Mn1 Mo2 S2 Se4 in Cc, monoclinic by r²SCAN+rVV10 -> elastic constant (C11) 44.4 GPa, elastic constant (C12) 13.4 GPa, elastic constant (C13) 13.8 GPa, elastic constant (C22) 165 GPa, elastic constant (C23) 37.0 GPa, elastic constant (C33) 166 GPa
La4Ge2Sb in I-42d by DFT-r2SCAN -> magnetic moment 0.1 μB/atom
B2 Mn3 in P4/mbm, tetragonal by DFT-r2SCAN -> bulk modulus 248 GPa
Ga6 La1 Rh1 in P4/mmm, tetragonal by DFT-r2SCAN -> shear modulus 40.2 GPa, Young's modulus 106 GPa, Poisson ratio 0.31, density 7.32 g/cm³, hydrostatic bulk modulus 93.5 GPa, universal anisotropy index 0.07